Calculated properties

[HSE06 hybrid DFT] laihunite (Fe3Si2O8): atomic volume = 11.0 Å³/atom